DFT results

1. orthorhombic zirconium(IV) molybdate: DD-RSH-CAM computed smallest direct gap 6.578 eV
2. ZrSnO$_{4}$ [Pc]: HSE06 hybrid DFT computed smallest direct gap 4.982 eV
3. CaWO4 [I41/a]: HSE06 hybrid DFT computed smallest direct gap 5.590 eV
4. Pb$_{3}$Se$_{2}$Te [P2$_{1}$/m]: HSE06 hybrid DFT computed smallest direct gap 0.955 eV
5. NaCaAlH6 [F-43m]: rSCAN computed smallest direct gap 2.687 eV
6. Cd$_{2}$Mg$_{2}$SeTe$_{3}$ [R3m]: HSE06 hybrid DFT computed smallest direct gap 1.924 eV, hole mass (harmonic mean over directions) 0.341 m_e
7. BaPbSe2 [P63/mmc], on the lattice of BaCaSe2: HSE12+SOC computed smallest direct gap 1.744 eV
8. Sn$_{3}$PbSi$_{2}$ [Imm2], lattice fixed to that of Sn$_{3}$GeSi$_{2}$: r2SCAN+rVV10 (remark: doubtful: the gap is so narrow that the bands may be crossed or inverted) computed smallest direct gap 0.036 eV